Simulation summary

aqueous oxidation of the Si-H bond of Si(OH)-H on an edge of a ten-atom cage cut from silicon and capped with H, as on a (100) face (a cluster model of silicon) by H2O2 with F⁻, nonconcerted oxidation, 3 additional explicit H₂O, 1 M preformed etchant complex; LC-ωPBE-D3(BJ)/SMD//B3LYP-D4 (remark: this method missed its lab check); Gibbs energy barrier at 25 °C (largest rise from the reactants or any minimum reached first): 114.3 kJ/mol; log10 of the Eyring rate per bond in s⁻¹ (25 °C, 1 mol/L of preassociated etchant): -7.2
4H-SiC (P63mc), N on C's site next to Si on C's site, 4H polytype, charge -1, Cs symmetry; r2SCAN (remark: the structure may be metastable in r2SCAN; may depend on the cell's size and k-points); mean distance from N to 2 Si neighbours (for the defect's N): 1.781 Å; net spin moment: 0 μB
hydroxylated α-cristobalite SiO2(101) (single silanols, 4.9 OH/nm²), reaction O-H* + POCl3 → O-POCl2* + HCl (first ligand exchange), simulation cell of area 1.63 nm²; rev-vdW-DF2//r²SCAN+rVV10 (remark: r2SCAN+rVV10 missed its lab check on barriers); activation barrier (from the adsorbed state): 1.50 eV; transition-state energy (relative to the separated reactants): 0.90 eV; reverse barrier (from the adsorbed products): 1.97 eV
ZnO (zinc(II) oxide), Sb_Zn defect, charge state +2, 1 unpaired electron, free-carrier scattering neglected, defect concentration 1×10²⁰ cm⁻³, directionally averaged; PBEsol (partly with r²SCAN force constants) + T-matrix and Boltzmann transport (remark: the same calculation in r2SCAN missed its lab check on dopants that give free carriers; the defect's scattering is probably a little low; leaves out scattering by the defect's spin or reorientation); lattice thermal conductivity at 200 K: 28.7 W/(m K); lattice thermal conductivity at 400 K: 17.2 W/(m K); lattice thermal conductivity at 600 K: 12.1 W/(m K)